AlIn2Ga3Sb6 (space group P31m) by HSE06 (remark: doubtful: it includes the strain energy of another functional's geometry) -> excess enthalpy over a mechanical mixture of P3m1 InGaSb<sub>2</sub> and P3m1 AlGaSb<sub>2</sub> -2.382 meV per atom
calcium fluoride, (111)-cut slab, ~13 Å thick by HSE06@PBE -> calculated bandgap 8.67 eV
Pb2SeS (space group P4/mmm) by SevenNet-0 (machine-learned potential) -> highest Gamma-point phonon wavenumber of the calculated cell 69.31 cm^-1, excess enthalpy over a mechanical mixture of Fm-3m PbS and Fm-3m PbSe 10.97 meV per atom
(100)-oriented tetragonal strontium hafnate surface, 8.6 Å thick by PBEsol -> ⟨d<sub>NN</sub>⟩ 2.107 Å, vertical distance between the film's topmost and bottommost nuclei 7.619 Å, minimum distance between any two atoms 1.930 Å
Cs<sub>4</sub>Bi<sub>3</sub>Cl<sub>3</sub> (space group Cm, monoclinic) by optB88-vdW -> formation enthalpy -1.21 eV per atom
HfSTe (space group P3m1, trigonal), isolated sheet, 2L by vdW-DF-C09 -> cleavage energy 0.42 J/m2
GeSn<sub>4</sub>SiN<sub>8</sub> (space group Pm, monoclinic) by PBEsol -> calculated bandgap 0.83 eV
NiPdGe2 (space group Pmn21), (100) surface, 3.5 Å film by PBEsol -> electron work function 4.86 eV